Simulation summary

Calculations on Si(110) on top of Cu2GeSe3(010) with r²SCAN+rVV10 yield a separation work of 2.16 J m⁻², a shortest nearest-neighbour distance across the interface of 2.24 Å and an interface dipole barrier of -0.0867 eV. With r²SCAN+rVV10, we obtain for Ac(111) on top of Si(111) (remark: this method failed a lab check: work of separation) a separation work of 3.08 J m⁻². Calculations on TiN(100) on top of CuAl2(110), coincidence cell 4 with r²SCAN+rVV10 yield a separation work of 1.38 J m⁻², a shortest nearest-neighbour distance across the interface of 2.00 Å and a ΔΦ (TiN relative to CuAl2) of -1.66 eV. With r²SCAN+rVV10, we obtain for SrSn(010) on top of MgF2(100) (remark: this method failed a lab check: work of separation) a separation work of 0.656 J m⁻². Calculations on CdF2(111) on top of Ba2TiSi2O8(100) with r²SCAN+rVV10 yield a separation work of 0.966 J m⁻², a shortest nearest-neighbour distance across the interface of 1.99 Å and an interface dipole barrier of 0.919 eV. Calculations on P63/mmc Ti2GaC(0001) on P42/mnm MgSb2O6(101) with r²SCAN+rVV10 (remark: this method failed a lab check: work of separation) yield a separation work of 5.19 J m⁻². With r²SCAN+rVV10, we obtain for P21 HfZrO4(102) [ferroelectric hafnia (210)] on R-3m RbHoSe2(10-14) a separation work of 1.09 J m⁻², a shortest nearest-neighbour distance across the interface of 2.17 Å and an interface dipole barrier of 0.227 eV. Calculations on ZnSe(100) on top of ZnAs2(100) with r²SCAN+rVV10 yield a separation work of 0.559 J m⁻², a shortest nearest-neighbour distance across the interface of 2.41 Å and an interface dipole barrier of 0.676 eV.